Simulation summary

DFT-HSE06 run on ordered Mg₀.₅Cd₀.₅S₀.₇₅Te₀.₂₅ in R3m, neutral Cd vacancy (site 1 of 2), 32 atoms per supercell, pure elements as reference (remark: doubtful: it includes the strain energy of another functional's geometry) finished: defect formation energy = 4.52 eV
revTPSS run on IrNiGe2Si2 in R-3m, Bi substituting for Ge, 1 in 8 (remark: doubtful: it includes the strain energy of another functional's geometry) finished: ΔE_sub = 1.69 eV
WC run on Al1 Co3(112̄0) slab in P6̄m2, 5.1 Å thick film (remark: doubtful: it includes the strain energy of another functional's geometry) finished: surface energy σ = 2.78 J/m2
DFT-r2SCAN run on Sc4RuAg3 in P4/mmm, (110) surface, 11.5 Å film finished: DOS near EF (about ±0.2 eV) = 0.798 states/eV per atom
rSCAN run on Pb3 Si4 Zn5 in P4̄3m (remark: doubtful: it includes the strain energy of another functional's geometry) finished: Zn₂Si–Pb₂Si mixing energy (Fm3̄m endmembers as reference) = 168.4 meV atom⁻¹
DFT-HSE06 run on ordered AlP₀.₄As₀.₂Sb₀.₄ in R3m finished: ΔHf = -0.46 eV atom⁻¹
DFT-r2SCAN run on Mo1 N2 Nb1(112̄0) slab in P6₃/mmc, 5.8 Å thick film finished: nearest-neighbor distance averaged over all atoms = 2.058 Å, film thickness t from the outermost nuclear positions = 4.271 Å, shortest interatomic distance d_min = 2.041 Å
DFT-PBEsol run on Ge2Si3 in C2/c, (001) surface, 12.4 Å film, hydrogen-capped finished: EA = 3.66 eV
PET-OMAD-S (machine-learned potential) run on tetragonal Pt₃Al in P4/mbm, Sn on the Pt site (site 3 of 3), sublattice concentration 1/24 (remark: doubtful: a label or description may not fit the structure that was computed) finished: ΔE_sub = -0.09 eV
DFT-HSE06 run on ordered In₀.₅Ga₀.₅S₀.₅Se₀.₅(110) slab in Pmn2₁, 11.8 Å thick film (remark: doubtful: the cells may differ in a second way, such as a distortion that only some of them made, so their differences needn't come from the stated change) finished: IP = 5.84 eV
DFT-r2SCAN run on In2Au2Sn in P-3m1, (0001) surface, 12.8 Å film (remark: doubtful) finished: work function Φ = 4.09 eV
DFT (LDA) run on Al2 Ti1 in I4₁/amd, Co on the Al site (next to 8 Al and 4 Ti), sublattice concentration 1/16 finished: ΔE_sub = 0.37 eV
DFT-PBEsol run on Al2 Ca1 Pd1 Pt1 in P4/nmm, neutral Al on the Pt site, supercell of 40 atoms finished: DOS near EF (about ±0.4 eV) = 0.489 states/eV per atom
DFT-r2SCAN run on Au2 Ba1 Mg1 Zn1, (100) film, around 9 angstroms thick, outermost gold swapped out for silver finished: DOS near EF (about ±0.2 eV) = 0.502 states/eV per atom
DFT-HSE06 run on hexagonal Gd2O3 in P-3m1, (11-20) surface, 7.4 Å film finished: calculated band-gap energy = 3.68 eV; vs measured: bulk Gd2O3 (Ia-3): band gap = 5.5 eV
HSE06+D3(BJ) run on ordered HfS₀.₇₅Se₀.₇₅Te₀.₅ in P1, neutral Se on the S site (site 1 of 3), supercell of 24 atoms finished: DOS near EF (about ±0.4 eV) = 0.111 states/eV per atom
DFT-PBEsol run on ordered W₀.₅Mo₀.₅S₀.₂₅Te₁.₇₅ in P3m1, neutral Te vacancy (site 5 of 7), 36 atoms per supercell, pure elements as reference (remark: doubtful: it includes the strain energy of another functional's geometry) finished: defect formation energy = 2.11 eV
DFT-PBEsol run on Pt9AuCu2 in P4/mmm, neutral Pt vacancy (site 4 of 4), 48-atom cell, from the pure elements finished: defect formation energy = 1.35 eV
DFT-PBEsol run on Ca2 Cr3 O8(110) slab in C2/m, 5.1 Å thick film finished: DOS near EF (about ±0.2 eV) = 0.365 states/eV per atom, electron spin polarization in an energy window around EF = 99.99 %
DFT-HSE06 run on C1 Ge1 Si8 in Imm2 finished: DOS near EF (about ±0.4 eV) = 0.017 states/eV per atom
r2SCANh run on NaLiMn2Cl6 in R3 finished: calculated band-gap energy = 4.71 eV
HSE03 run on Fe5PtPd3Ni in P4mm finished: calculated band-gap energy = 0.00 eV
DFT-HSE06 run on Fe1 Mn3(100) slab in I4/mmm, 3.5 Å thick film finished: magnetic moment = 3.78 μB/atom
DFT-PBEsol run on Ge4 Ni3 Pt1 Ti4 in P4̄3m finished: hole effective mass (harmonic mean over directions) = 0.780 m₀, G_VRH = 81.92 GPa, Young's modulus (Voigt–Reuss–Hill average) = 210.2 GPa, Γ-point frequency of the computational cell's topmost phonon branch = 311.7 cm⁻¹, TiPtGe–TiNiGe mixing energy (F4̄3m endmembers as reference) = 17.80 meV atom⁻¹, Poisson's ratio (Hill) = 0.283